First-principles data

crystal, case, method, remark, energy (enthalpy) relative to AbbA BccB stacking [meV per unit cell]
parallel bilayer of InSe in AbbA AbbA stacking, "at 8 GPa vertical pressure, sites listed from the bottom up, capitals for anions", HSE06-D3(BJ) on r2SCAN+rVV10 geometries, "not checked against measurements; sensitive to the layer spacing, which this method didn't relax", 670.47